Simulation summary

r2SCAN+rVV10 run on rhombohedral B2As4O9 (R3, #146) finished: ρ = 3.40 g/cm^3, decomposition energy ΔEd (compound minus competing phases) = 81 meV per atom, cohesive energy = 5.01 eV per atom
r²SCAN run on hexagonal Zr5Sb3Se (P63/mcm, #193) finished: ρ = 7.71 g/cm^3, cohesive energy = 5.25 eV per atom, electronic density of states at the Fermi level N(EF) = 0.61 per eV per atom
GGA-PBE run on ZrV4N5 (R-3m), no spin finished: ρ = 6.46 g/cm^3, cohesive energy = 6.47 eV per atom, electronic density of states at the Fermi level N(EF) = 0.70 per eV per atom
GGA-PBE run on CaNi2P2 (I4/mmm) finished: ρ = 5.06 g/cm^3, decomposition energy ΔEd (compound minus competing phases) = -65 meV per atom, cohesive energy = 4.55 eV per atom, electronic density of states at the Fermi level N(EF) = 0.43 per eV per atom
r²SCAN run on orthorhombic AuAgK2O4 (Amm2, #38) finished: ρ = 4.92 g/cm^3, decomposition energy ΔEd (compound minus competing phases) = 8 meV per atom, cohesive energy = 3.26 eV per atom
GGA-PBE run on rhombohedral BiNaS2 (R-3m, #166) finished: ρ = 5.02 g/cm^3, cohesive energy = 3.19 eV per atom
r2SCAN+D4 run on tetragonal XeF2 (I4/mmm, #139) finished: ρ = 4.47 g/cm^3, decomposition energy ΔEd (compound minus competing phases) = -19 meV per atom; vs experiment: density = 4.32 g/cm³ (body-centred tetragonal, 298 K)
GGA-PBEsol run on Y2Mn2NiSi3 (P4/nmm) finished: ρ = 5.61 g/cm^3, electronic density of states at the Fermi level N(EF) = 0.71 per eV per atom
rev-vdW-DF2 run on orthorhombic AsCl5 (Pmmn, #59) finished: ρ = 2.50 g/cm^3, decomposition energy ΔEd (compound minus competing phases) = 57 meV per atom
GGA-PBE run on hexagonal Cu2La2I (P63/mmc, #194) finished: ρ = 6.32 g/cm^3, cohesive energy = 3.97 eV per atom, electronic density of states at the Fermi level N(EF) = 0.76 per eV per atom
r²SCAN run on hexagonal Nd2O3 finished: ρ = 7.23 g/cm^3, decomposition energy ΔEd (compound minus competing phases) = 6 meV per atom; vs experiment: density = 7.28 g/cm³ (hexagonal, theoretical density)
r2SCAN+rVV10 run on triclinic CaP3 (P-1, #2) finished: ρ = 2.76 g/cm^3, decomposition energy ΔEd (compound minus competing phases) = -34 meV per atom, cohesive energy = 3.98 eV per atom, electronic density of states at the Fermi level N(EF) = 0.01 per eV per atom
GGA-PBE run on tetragonal Mn2NaF6 (P42/mnm, #136) finished: ρ = 3.47 g/cm^3, decomposition energy ΔEd (compound minus competing phases) = 8 meV per atom, cohesive energy = 4.27 eV per atom, electronic density of states at the Fermi level N(EF) = 0.22 per eV per atom
r²SCAN run on trigonal Ti2N (P-31m, #162) finished: ρ = 4.99 g/cm^3, cohesive energy = 6.11 eV per atom, electronic density of states at the Fermi level N(EF) = 0.70 per eV per atom; vs experiment: Ti2N (P42/mnm): density = 4.913 g/cm³ (X-ray density)
r²SCAN run on tetragonal CaSrF4 (P4/nmm, #129) finished: ρ = 3.95 g/cm^3, decomposition energy ΔEd (compound minus competing phases) = 40 meV per atom, cohesive energy = 5.43 eV per atom
r²SCAN run on BaTiS3 (P21) finished: ρ = 4.00 g/cm^3, decomposition energy ΔEd (compound minus competing phases) = -12 meV per atom, cohesive energy = 5.06 eV per atom
r2SCAN+U run on orthorhombic CrAsO4 (Cmcm, #63) finished: ρ = 4.75 g/cm^3
r2SCAN+rVV10 run on BaPb2(CO3)2F2 (R-3m) finished: ρ = 6.65 g/cm^3, decomposition energy ΔEd (compound minus competing phases) = -27 meV per atom, cohesive energy = 5.47 eV per atom
r²SCAN run on trigonal Zn3Cu2Ti (P-3m1, #164) finished: ρ = 7.53 g/cm^3, decomposition energy ΔEd (compound minus competing phases) = 66 meV per atom, cohesive energy = 2.94 eV per atom, electronic density of states at the Fermi level N(EF) = 0.38 per eV per atom
r2SCAN+rVV10 run on tetragonal Ag2CsTe2 (I4/mmm, #139) finished: ρ = 6.34 g/cm^3, decomposition energy ΔEd (compound minus competing phases) = 30 meV per atom, cohesive energy = 2.93 eV per atom, electronic density of states at the Fermi level N(EF) = 0.44 per eV per atom
r²SCAN run on K4Cu4Sn5Sb7 (R3m) finished: ρ = 5.21 g/cm^3, decomposition energy ΔEd (compound minus competing phases) = 21 meV per atom, cohesive energy = 2.90 eV per atom, electronic density of states at the Fermi level N(EF) = 0.30 per eV per atom
r²SCAN run on hexagonal InPdY (P-62m, #189) finished: ρ = 7.89 g/cm^3, decomposition energy ΔEd (compound minus competing phases) = -44 meV per atom, cohesive energy = 4.44 eV per atom, electronic density of states at the Fermi level N(EF) = 0.76 per eV per atom
GGA-PBE run on ZrNiGa (P-62m) finished: ρ = 7.66 g/cm^3, decomposition energy ΔEd (compound minus competing phases) = -83 meV per atom, cohesive energy = 5.19 eV per atom, electronic density of states at the Fermi level N(EF) = 0.34 per eV per atom
r²SCAN run on BaSn5 (P6/mmm) finished: ρ = 6.65 g/cm^3, decomposition energy ΔEd (compound minus competing phases) = 69 meV per atom, cohesive energy = 3.34 eV per atom, electronic density of states at the Fermi level N(EF) = 0.48 per eV per atom